Within r²SCAN, RuSi (Pm-3m) (in tension along [221], other stresses relaxed) (remark: not checked against measurements; approximate; only a few wavevectors were tested) is found to have a true stress at the onset of the first instability (soft phonon mode) of 14.9 GPa and a nominal tensile strain at the onset of instability of 7.4 %.

Within DD-RSH-CAM, interstitial Mn in cubic Y2O3 (Ia-3) is found to have a nearest-neighbour Mn–O distance, charge state +4 of 1.91 Å, a nearest-neighbour Mn–O distance, charge state +3 of 1.93 Å, a nearest-neighbour Mn–O distance, charge state +2 of 1.96 Å, a nearest-neighbour Mn–O distance, charge state +1 of 1.95 Å, a nearest-neighbour Mn–O distance, charge state 0 of 1.93 Å and a nearest-neighbour Mn–O distance, charge state -1 of 1.85 Å.

Within r²SCAN+rVV10, the reaction O-SiH2(NHtBu)* + H2O2 → O-SiH(NHtBu)(OH)* + H2O (oxidant's insertion; following O-H* + SiH2(NHtBu)2 → O-SiH2(NHtBu)* + tBuNH2; the grafted Si is bonded to one O of the surface) on low-cristobalite SiO2(101) carrying 4.9 single (Q³) SiOH groups per 100 Å² (A_cell = 1.63 nm²) is found to have a highest occupied level of the slab relative to the vacuum level after the reaction and removal of any gaseous product of -6.58 eV, a lowest unoccupied energy level of the product slab with respect to vacuum, without any gaseous by-product of -1.20 eV and a change in outward dipole moment per cell from the pre-reaction to the post-reaction surface (any gaseous product removed) of -0.03 e Å.

The metal atom (of those within 4 Å) whose 1s level changes most at interstitial H (charge +1) in a-InGaZnO (In:Ga:Zn = 1:1:4) was studied in LAK ΔSCF on r²SCAN geometries (remark: not checked against measurements; a learned potential made the glass; some sites include a lasting rearrangement of the glass), where its 1σ of the Ga 2p CLS (N = 4 sites with Ga as that atom) equals 0.25 eV and its 1σ of the Zn 2p CLS (N = 14 sites with Zn as that atom) equals 0.38 eV.

interfacial Zr in the Ir(111)/Ta-TaN(0001) coincidence interface (Ta-terminated TaN, WC structure type) (one impurity atom per 1.02 nm², near-coincidence match of 16:13 surface cells, in-plane rotation 13.9°, misfit accommodated by straining TaN 2.7% and 2.7%) was studied in r²SCAN (remark: not checked against measurements; an idealized interface, with no sites tried inside the TaN), where its E_seg,min (from a bulk Ir substitutional site, negative if bound) equals 0.00 eV.

Within r²SCAN, La solute at the Σ5(210)[001] STGB in bcc Mo (solute coverage of one atom per 0.89 nm²) (remark: not checked against measurements) is found to have a solute energy at the most stable free-surface site on either side of the fracture, relative to substitutional solution in bulk Mo (negative = segregates) of -5.51 eV.

Re(Si) in β-Si3N4 (charge +1, spin 1, about Cs symmetry, nucleus: Si with 4 N at 1.71 to 1.74 Å, 3.01 Å from the atom with the most spin, mean of 2 alike) was studied in r²SCAN on HSE06 geometries (remark: the isotropic part lacks core polarization), where its ²⁹Si a_iso equals -11.5 MHz and its ²⁹Si dipolar hyperfine coupling T (A∥ = a_iso + 2T) equals -1.23 MHz.

The reaction O-H* + HfCp(NMe2)3 → O-Hf(C5H5)(NMe2)2* + HNMe2 (first ligand exchange) on a-InGaZnO4 at a surface coverage of 6.9 OH/nm² (A_cell = 1.16 nm²) was studied in r²SCAN+rVV10 (remark: this method missed its lab check on barriers; a barrierless path may exist; a higher saddle may lie on the way; one patch of a glass that a learned potential made), where its intrinsic activation energy (adsorbed state to transition state) equals 1.21 eV, its barrier height measured from the separated reactants equals -1.40 eV, its reverse energy barrier from the product state before desorption equals 0.92 eV and its largest energy rise from any state to any later state along the reaction coordinate, including product desorption equals 1.21 eV.

An O atom (bonded to 4 In; 2.47 Å from the defect) at interstitial H (charge +1; as a hydroxyl; nearest metals In at 2.4 Å, In at 2.6 Å, In at 2.6 Å, In at 2.8 Å and In at 2.9 Å) in amorphous indium gallium oxide with an atomic In:Ga ratio of 3:1 was studied in r²SCAN (remark: not checked against measurements; a learned potential made the glass; without the cell's charged background, about 0.2 eV higher per unit of positive charge; with the core hole its sign may differ), where its initial-state O 1s binding energy relative to the average for oxygen in the defect-free film equals -0.03 eV and its initial-state O 1s core-level binding energy shift relative to the same atom in the defect-free structure equals -0.04 eV.

An O atom (bonded to 2 In and 1 Ga at 1.82 to 2.12 Å) in amorphous In-Ga oxide (In:Ga = 1:1) (defect-free, quenched sample 5) was studied in HSE06 on r²SCAN geometries (remark: such values missed their lab check; a learned potential made the glass), where its ¹⁷O C_Q equals 4.75 MHz.

Within r²SCAN with HSE06 band edges + a polaron self-interaction correction, Ca on In's site in InAl3As4 (P-43m) (an ordered alloy) (remark: not converged with the cell's size; may be too deep; this method missed its lab check) is found to have an acceptor ionization energy (0/-1) of 0.43 eV and an acceptor level (0/-1) below Ec of 1.72 eV.

Within RPBE//r²SCAN+rVV10, the reaction NH2* → NH* + H* (ligand's decomposition on a metal; following NH3 → NH2* + H) on bare Ir(111) facet (in-plane supercell area 1.02 nm²) (remark: not checked against measurements) is found to have a reaction barrier of 1.19 eV and an Ea,rev of 1.14 eV.